Simulation summary

Task: estimate the DFT (r2SCAN) result for LaPtNbO6 (space group P312).
Answer: calculated band gap Eg 2.48 eV

Q: What does DD-r2SCANH with spin-orbit coupling give for Ba3SbAs (space group Pnma)?
A: The calculated band gap Eg is 1.68 eV.

Q: What does DFT (r2SCAN) give for La3O4F (space group Cmcm)?
A: The calculated band gap Eg is 3.58 eV.

Task: estimate the DFT (r2SCAN) result for Y2CrMnC4 (space group Pmm2).
Answer: calculated band gap Eg 0.00 eV